DFT results

At the r2SCAN level, La2Rh2Zn15 (space group R-3m) shows a unscreened plasma energy of free electrons of 3.44 eV, a least unscreened plasma energy over polarisations of 3.00 eV, a lowest plasmon of 13.03 eV, a plasmonic quality −ε1/ε2 at 633 nm of 0.48, a sunlight absorbed by an opaque piece of 32 % and a daylight through a 10 nm film of 23 %. According to r2SCAN+rVV10, monoclinic Cl5NaRu (space group C2/c) has a net magnetic moment of 0.00 μB/atom. According to r2SCAN+rVV10, the 121Sb Mössbauer spectrum of orthorhombic EuMgNa2Sb2 (space group Pmc21) has a mean isomer shift against InSb of 1.37 mm/s. According to r2SCAN with spin–orbit coupling, cesium silver antimony chloride double perovskite (space group Fm-3m) has a valence spin splitting of 0.00 meV, a valence spin splitting coefficient α of 0.00 eV Å, a conduction spin splitting of 0.00 meV and a conduction spin splitting coefficient α of 0.00 eV Å. According to r2SCAN+rVV10, Cs2LiInP2 (space group Ibam) has a band centre from the valence band top (filled shells, P 3p) of -1.42 eV. At the r2SCAN+rVV10 level, BiSc3Te2 (space group Immm) shows an elastic constant (C44) of 22.6 GPa, an elastic constant (C55) of 71.4 GPa and an elastic constant (C66) of 22.4 GPa. At the r2SCAN level, monoclinic Ag2F6Zr (space group P21/c) shows a field gradient Vzz (Ag) of 3.29 ×10²¹ V/m², a field gradient's asymmetry (Ag) of 0.70, a field gradient Vzz (Zr) of 3.62 ×10²¹ V/m², a field gradient's asymmetry (Zr) of 0.38, a quadrupole coupling size (Zr) of 15.4 MHz and a highest NQR line (Zr) of 4.50 MHz. At the r2SCAN+rVV10 shifted to the HSE06 gap level, tetragonal Ba2Ca2P2Se (space group I4/mmm) shows a refractive index at 589 nm (across c) of 3.54 and a refractive index at 589 nm (along c) of 3.11.